r²SCAN+rVV10 gives a bilayer of MoSiGeN4 (N-Si-N-Mo-N-Ge-N from the bottom) on WSi2N4 with its upper layer shifted 7/12 of the cell's long diagonal from AbBcBbA AcCbCcA stacking (sites lettered from the bottom, anions in capitals, strained to a common lattice, AbBcBbA BaAcAaB is at 1/3) (remark: not checked against measurements) a total energy minus that of the AbBcBbA BaAcAaB stacking of 44.82 meV per unit cell, an interlayer spacing d (between the facing atomic planes) of 3.134 Å and a change in electrostatic potential from the bottom vacuum to the top vacuum of -577.4 mV.